DFT results

[BEEF-vdW] Al3 Ga3 Ni4 Ta2 in I4/mmm, no. 139: electronic density of states near the Fermi level (within about 0.4 eV) = 0.440 states/eV per atom
[GGA-PBEsol] Lu1 O4 W1 in P2/c, no. 13, under 15 GPa pressure: electronic density of states near the Fermi level (within about 0.4 eV) = 0.453 states/eV per atom
[r²SCAN] Au in Cmcm: electronic density of states near the Fermi level (within about 0.4 eV) = 0.267 states/eV per atom, max. Γ phonon freq. (computed cell) = 138.2 cm⁻¹
[r²SCAN+rVV10] In1 Pd9 Sb2 in P-3m1, no. 164, at the lattice parameters of Ni9InSb2: electronic density of states near the Fermi level (within about 0.4 eV) = 0.216 states/eV per atom
[HSE] Hf1 In6 Sc4 Ti1 in I4/mmm, no. 139, +1.5% isotropic strain within the (001) plane: electronic density of states near the Fermi level (within about 0.4 eV) = 0.414 states/eV per atom, DOS spin polarization near EF = 41.86 %, largest single-site spin moment (m_max) = 1.336 μ_B
[HSE] La6 O2 Pb3 in I4/mmm, no. 139: electronic density of states near the Fermi level (within about 0.4 eV) = 0.432 states/eV per atom
[HSE] Bi2 In1 S3 Sc6 in C2/m, no. 12: electronic density of states near the Fermi level (within about 0.4 eV) = 0.449 states/eV per atom
[AM05] Mn4Ni4BiSb3 in P-43m: electronic density of states near the Fermi level (within about 0.4 eV) = 0.289 states/eV per atom, largest single-site spin moment (m_max) = 3.638 μ_B
[GGA-PBEsol] As3 Ca1 P1 Pd2 in Imm2, no. 44: electronic density of states near the Fermi level (within about 0.4 eV) = 0.305 states/eV per atom, max. Γ phonon freq. (computed cell) = 409.5 cm⁻¹
[LDA+SOC] Re1 Sn4 in I4/mmm, no. 139: electronic density of states near the Fermi level (within about 0.4 eV) = 0.494 states/eV per atom
[r²SCAN] Ba2MgInAl6 in C222: electronic density of states near the Fermi level (within about 0.4 eV) = 0.259 states/eV per atom, max. Γ phonon freq. (computed cell) = 326.5 cm⁻¹, ΔE_mix vs. I-4m2 BaMgAl3 and I-4m2 BaInAl3 = -8.139 meV per atom
[vdW-DF-C09] C1 La2 Sn1 Sr1 in P4/mmm, no. 123: electronic density of states near the Fermi level (within about 0.4 eV) = 0.370 states/eV per atom
[r²SCAN] Fe1 Rh1 Zr2 in Cmmm, no. 65: electronic density of states near the Fermi level (within about 0.4 eV) = 0.653 states/eV per atom, DOS spin polarization near EF = 18.25 %, max. Γ phonon freq. (computed cell) = 241.7 cm⁻¹, largest single-site spin moment (m_max) = 1.752 μ_B
[HSE] N6 V5 Zr1 in P-3m1, no. 164: electronic density of states near the Fermi level (within about 0.4 eV) = 0.549 states/eV per atom
[GGA-PBEsol] Mn2Co2HfZrSi4 in C222: electronic density of states near the Fermi level (within about 0.4 eV) = 0.917 states/eV per atom, Voigt–Reuss–Hill shear modulus = 85.88 GPa, Hill-averaged Young's modulus = 224.8 GPa, max. Γ phonon freq. (computed cell) = 495.6 cm⁻¹, Poisson's ratio νH in the Hill approximation = 0.309, aggregate compressional wave velocity VP = 6.428 km/s
[vdW-DF-cx] As1 Mn2 P1 Se8 in P-1, no. 2: electronic density of states near the Fermi level (within about 0.4 eV) = 0.373 states/eV per atom, DOS spin polarization near EF = -11.72 %, largest single-site spin moment (m_max) = 2.623 μ_B
[GGA-PBEsol] Mg2 Pb1 Pt1 Sr1 in Fmm2, no. 42: electronic density of states near the Fermi level (within about 0.4 eV) = 0.570 states/eV per atom, max. Γ phonon freq. (computed cell) = 279.9 cm⁻¹
[r²SCAN] Au1 Zn1 in R-3m, no. 166, superlattice with 4/4 periodicity: electronic density of states near the Fermi level (within about 0.4 eV) = 0.278 states/eV per atom
[LDA] Ag1 Ti2 Zr3 in P4/mmm, no. 123: electronic density of states near the Fermi level (within about 0.4 eV) = 1.180 states/eV per atom
[HSE03] Al1 Nb3 in P4/mmm, no. 123: electronic density of states near the Fermi level (within about 0.4 eV) = 0.574 states/eV per atom, max. Γ phonon freq. (computed cell) = 314.7 cm⁻¹
[LDA] PtNiCu2 in Pmm2: electronic density of states near the Fermi level (within about 0.4 eV) = 1.159 states/eV per atom, DOS spin polarization near EF = -4.04 %, largest single-site spin moment (m_max) = 0.068 μ_B
[optPBE-vdW] Co2 Ge2 Lu1 in Fmmm, no. 69: electronic density of states near the Fermi level (within about 0.4 eV) = 0.696 states/eV per atom
[HSE] Fe3 Mn1 in Pm-3n, no. 223: electronic density of states near the Fermi level (within about 0.4 eV) = 0.658 states/eV per atom, DOS spin polarization near EF = -65.25 %, max. Γ phonon freq. (computed cell) = 257.7 cm⁻¹, largest single-site spin moment (m_max) = 3.822 μ_B
[HSE] Hf1 Ni6 Sc3 Zr2 in C2/m, no. 12, +2% isotropic strain within the (001) plane: electronic density of states near the Fermi level (within about 0.4 eV) = 0.545 states/eV per atom, energy difference ΔE with respect to the unstrained lattice = 5.726 meV per atom, ⟨σ∥⟩ (tension positive) = 2.824 GPa
[r²SCAN+D3(BJ)] S4 Ti1 V1 in P2/m, no. 10: electronic density of states near the Fermi level (within about 0.4 eV) = 0.381 states/eV per atom, DOS spin polarization near EF = 73.73 %, largest single-site spin moment (m_max) = 1.128 μ_B
[HISS] Au1 Nb1 in P4/mmm, no. 123: electronic density of states near the Fermi level (within about 0.4 eV) = 0.525 states/eV per atom
[GGA-PBEsol] B2 Co3 Gd1 in P6/mmm, no. 191: electronic density of states near the Fermi level (within about 0.4 eV) = 0.635 states/eV per atom, DOS spin polarization near EF = 4.45 %, largest single-site spin moment (m_max) = 6.959 μ_B
[r²SCAN] C6 Nb1 Ta2 V3 in P-3m1, no. 164: electronic density of states near the Fermi level (within about 0.4 eV) = 0.419 states/eV per atom
[r²SCAN] La2 Pd1 Rh3 Ti4 in Amm2, no. 38: electronic density of states near the Fermi level (within about 0.4 eV) = 0.860 states/eV per atom, max. Γ phonon freq. (computed cell) = 303.2 cm⁻¹, ΔE_mix vs. I4/mmm LaTi2Rh2 and I4/mmm LaTi2Pd2 = -10.93 meV per atom
[HISS] As1 Hf1 Mg1 P1 in P2/m, no. 10: electronic density of states near the Fermi level (within about 0.4 eV) = 0.075 states/eV per atom, max. Γ phonon freq. (computed cell) = 316.6 cm⁻¹, ΔE_mix vs. R-3m MgHfAs2 and R-3m MgHfP2 = 10.51 meV per atom
[HISS] In6P3NSb2 in P3m1: electronic density of states near the Fermi level (within about 0.4 eV) = 0.064 states/eV per atom
[N12] C1 N5 V6 in Amm2, no. 38, at the lattice parameters of Ta6CN5: electronic density of states near the Fermi level (within about 0.4 eV) = 0.361 states/eV per atom